MgZn [Pmma]
functional: r2SCAN
remark: doubtful: the cell and its end members may not have kept one structure
mixing energy relative to Mg and Zn in the P63/mmc structure: -76.87 meV atom⁻¹